DFT results

1. solid phase of FeRu₂(CO)₁₂, molecular crystal, space group Aea2, 4 formula units per primitive cell: rev-vdW-DF2 lowest zone-centre optical phonon wavenumber 9 cm-1
2. solid Fe(C5H4Me)2, molecular crystal, space group P21/c, Z = 4 in the primitive cell: rev-vdW-DF2 lowest zone-centre optical phonon wavenumber 29 cm-1